First-principles data

Q: What does rev-vdW-DF2 give for CHCCHCO adsorbed on Al/Ru-terminated RuAl(110)?
A: The ΔZPE_ads is 0.05 eV, the net Bader charge of the adsorbate is -1.96 e, the ΔΦ upon adsorption (1 adsorbate per 1.01 nm²) is -0.19 eV and the top harmonic vibrational frequency of the adsorbed species is 3056 cm⁻¹.

Q: What does rev-vdW-DF2 give for SiH₃CH₃ on Si-terminated Mo₅Si₃(110) (remark: some starts fell apart, so it may be short-lived)?
A: The ΔZPE_ads is 0 eV, the net Bader charge of the adsorbate is -0.27 e, the ΔΦ upon adsorption (1 adsorbate per 1.01 nm²) is -0.39 eV and the top harmonic vibrational frequency of the adsorbed species is 3014 cm⁻¹.